DFT results

When negative charge carriers (e⁻) in RbAl(NH<sub>2</sub>)<sub>4</sub> in No. 85 is calculated with HSE06+SOC, the thermoelectric power (TEP) at 300 K with doping of 1e+18 per cubic centimetre is -384 μV K⁻¹, the thermoelectric power (TEP) at 300 K with doping of 1e+19 per cubic centimetre is -195 μV K⁻¹ and the thermoelectric power (TEP) at 300 K with doping of 1e+20 per cubic centimetre is -59 μV K⁻¹. When p-type carriers in C-type Sc<sub>2</sub>O<sub>3</sub> is calculated with r²SCAN+SOC, the maximum power factor per unit relaxation time (PF/τ) at 300 K is 20 ×10¹⁰ W/(m K² s), the maximum power factor per unit relaxation time (PF/τ) at 600 K is 24 ×10¹⁰ W/(m K² s) and the maximum power factor per unit relaxation time (PF/τ) at 900 K is 25 ×10¹⁰ W/(m K² s). We ran r²SCAN+SOC on TlAlSe<sub>2</sub> in No. 140 (remark: The undoped crystal's own electrons and holes change the coefficient by 10 μV/K or more up to 10¹⁸ per cm³ at 600 K and up to 10¹⁹ at 900 K, and the second set's often at heavier doping and lower temperature too. Those values hang on the gap, and on giving electrons and holes the same relaxation time. r2SCAN usually makes a gap too narrow. HSE06 gives these bands a gap of 0.79 eV) and found that its Seebeck coefficient S of the undoped material at 600 K is -166 μV K⁻¹ and its Seebeck coefficient S of the undoped material at 900 K is -135 μV K⁻¹. When LiHgPO4 in P-421m is calculated with r2SCAN, the ω<sub>LO</sub>,max is 1106 1/cm. When SrNiTeO6 in P312 is calculated with r²SCAN+U, the peak electromechanical coupling k² of the shear thickness mode is 2.2 %, the maximum effective transverse piezoelectric coefficient e<sub>31</sub>,f is 0.54 C/m2 and the maximum piezoelectric energy-harvesting figure of merit (FOM) is 2.9 GPa. When rhombohedral Al<sub>4</sub>C<sub>3</sub> is calculated with r2SCAN, the mean linear CTE at 300 K is 5.8 ppm/K, the average linear CTE (300–1000 K) is 7.7 ppm/K, the direction-averaged linear thermal expansivity at 300 K from a full quasi-harmonic calculation is 5.9 ppm/K, the Grüneisen parameter γ at 300 K is 1.22, the thermal pressure coefficient γ<sub>V</sub> at 300 K is 2.9 MPa/K and the ZPE-induced relative change in equilibrium volume is 0.92 % of volume. When negative charge carriers (e⁻) in SbSBr in No. 62 is calculated with r²SCAN+SOC, the thermoelectric power (TEP) at 300 K with doping of 1e+18 per cubic centimetre is -565 μV K⁻¹, the thermoelectric power (TEP) at 300 K with doping of 1e+19 per cubic centimetre is -367 μV K⁻¹, the thermoelectric power (TEP) at 300 K with doping of 1e+20 per cubic centimetre is -176 μV K⁻¹ and the thermoelectric power (TEP) at 300 K with doping of 1e+21 per cubic centimetre is -25 μV K⁻¹. When p-type carriers in CaZnSbF in No. 129 is calculated with r²SCAN+SOC (remark: The undoped crystal's own electrons and holes change the coefficient by 10 μV/K or more up to 10¹⁹ per cm³ at 600 K and up to 10¹⁹ at 900 K, and the second set's often at heavier doping and lower temperature too. Those values, of which some even have their sign reversed, hang on the gap, and on giving electrons and holes the same relaxation time. r2SCAN usually makes a gap too narrow. HSE06 gives these bands a gap of 0.76 eV), the maximum power factor per unit relaxation time (PF/τ) at 300 K is 32 ×10¹⁰ W/(m K² s), the maximum power factor per unit relaxation time (PF/τ) at 600 K is 64 ×10¹⁰ W/(m K² s) and the maximum power factor per unit relaxation time (PF/τ) at 900 K is 92 ×10¹⁰ W/(m K² s).